a-SiO2 (4.1 OH/nm²), band of the Si-O stretch of O bonded to Hf and Si (mixed with the bend of OH bonded to Si; 2 modes per cell) at the reacting site before the step O-H* + O-Hf(NEtMe)3* → (O)2Hf(NEtMe)2* + HNEtMe (earlier: Hf(NEtMe)4 binds at O-H and loses NEtMe as HNEtMe), 1.5 nm² surface cell by PBEsol (remark: not checked against measurements; one small patch, and a learned potential made the glass) => IR intensity per cell with the field normal to the surface 220 km/mol
Si(001)-2×1 with the top layer replaced by Ge, H-covered elsewhere, band of the twist of SiH2 bonded to two Ge (one mode per cell) at the reacting site before the step SiH2* → Si* + H2(g) (bridging the two atoms of one dimer (Ge and Ge)), 2.4 nm² surface cell by PBEsol (remark: not checked against measurements; rough, from few k-points) => per-cell infrared absorption intensity summed over x and y in the surface plane 0.0 km/mol
β-Si3N4(0001) with 6.0 NH2 and 6.0 NH per nm², band of the rock of CH2 bonded to two C (the higher in wavenumber of 2 such; one mode per cell) at the reacting site after the step Ru(chd)(CO)3 → Ru(chd)(CO)2* + CO (chd = 1,3-cyclohexadiene), 1.5 nm² cell by r²SCAN+rVV10 (remark: not checked against measurements; the product may have lower forms) => IR intensity per cell with the field normal to the surface 0.0 km/mol
bare Ir(111) surface, band of the bend of CH bonded to two C and Ir (mixed with the bend of CH bonded to two C and Pt; C-C stretch of CH bonded to two C and Pt; the highest in wavenumber of 6 such; one mode per cell) at the reacting site after the step Pt(MeCp)Me3 → Pt(MeCp)Me2* + Me*, 1.0 nm² surface cell by rev-vdW-DF2 (remark: not checked against measurements; other bonds also changed, which the equation doesn't show; the product may have lower forms) => IR intensity per cell with the field normal to the surface 1.1 km/mol
a-Al2O3 (7.2 OH/nm²), band of the Al-O stretch of OH bonded to Al and Hf (one mode per cell) at the reacting site after the step O-H* + HfCl4 → O-HfCl3* + HCl, 1.1 nm² surface cell by r²SCAN+rVV10 (remark: not checked against measurements; one small patch, and a learned potential made the glass; other bonds also changed, which the equation doesn't show; the product may have lower forms) => IR intensity per cell with the field normal to the surface 13 km/mol
H-terminated Ge(100)-(2×1) (one H per dimer atom), band of the skeletal bend at N bonded to two C and Hf (mixed with the torsion of CH3 bonded to C; skeletal bend at Hf bonded to Ge and three N; the lower in wavenumber of 2 such; one mode per cell) at the reacting site after the step Ge-H* + Hf(NEtMe)4 → Ge-Hf(NEtMe)3* + HNEtMe, 1.3 nm² surface cell by rev-vdW-DF2 (remark: not checked against measurements; the product may have lower forms) => IR intensity per cell with the field normal to the surface 0.5 km/mol
bare Mo(110) surface, band of the antisymmetric C-H stretch of CH3 bonded to three Mo (the lower in wavenumber of 2 such; one mode per cell) at the reacting site before the step Me* + H* → CH4 (earlier: CH4 dissociates at a bond to H), 1.1 nm² surface cell by rev-vdW-DF2 (remark: not checked against measurements) => IR intensity per cell with the field normal to the surface 0.0 km/mol
amorphous InGaZnO4 with 6.9 OH per nm², band of the Ga-O stretch of O bonded to Ga and Si (mixed with the antisymmetric Si-Cl stretch of Cl bonded to Si; Si-Cl stretch of Cl bonded to Si; one mode per cell) at the reacting site after the step O-H* + Si2Cl6 → O-Si(SiCl3)Cl2* + HCl (SiCl3 = trichlorosilyl), 1.2 nm² cell by rev-vdW-DF2 (remark: not checked against measurements; one small patch, and a learned potential made the glass; the product may have lower forms) => IR intensity per cell with the field normal to the surface 51 km/mol
bare Ru(0001) surface, band of the symmetric Ru-C stretch of CH3 bonded to three Ru (one mode per cell) at the reacting site after the step NMe2* → NMe* + CH3* (earlier: NMe2 is adsorbed alone), 1.0 nm² surface cell by PBEsol (remark: not checked against measurements; the product may have lower forms) => IR intensity per cell with the field normal to the surface 0.1 km/mol
Si0.5Ge0.5(100) in which the dimer Si carries OH and the dimer Ge carries H, alternating sides along the row, band of the bend of GeH bonded to Ge and two Si (2 modes per cell) at the reacting site before the step O-H* + MoO2Cl2 → O-MoO2Cl* + HCl, 1.2 nm² surface cell by rev-vdW-DF2 (remark: not checked against measurements; one random arrangement of the alloy) => IR intensity per cell with the field normal to the surface 0.7 km/mol
bare W(110) surface, band of the symmetric W-F stretch of F bonded to two W (mixed with the W-F stretch of F bonded to Mo and W; one mode per cell) at the reacting site after the step MoF6 → MoF5* + F*, 1.1 nm² surface cell by r²SCAN+rVV10 (remark: not checked against measurements; the product may have lower forms) => IR intensity per cell with the field normal to the surface 0.2 km/mol
pristine InP(110), band of the C-H stretch of CH3 bonded to N (the lower in wavenumber of 2 such; one mode per cell) at the reacting site after the step SiMe3(NMe2) → SiMe3* + NMe2*, 1.5 nm² surface cell by rev-vdW-DF2 (remark: not checked against measurements; the product may have lower forms) => IR intensity per cell with the field normal to the surface 13 km/mol
pristine GaN(10-10), band of the antisymmetric Si-C stretch of CH3 bonded to Si (mixed with the rock of CH3 bonded to Si; the lower in wavenumber of 2 such; one mode per cell) at the reacting site after the step SiMe3(NMe2) → SiMe3* + NMe2*, 1.0 nm² surface cell by rev-vdW-DF2 (remark: not checked against measurements; the product may have lower forms) => IR intensity per cell with the field normal to the surface 0.1 km/mol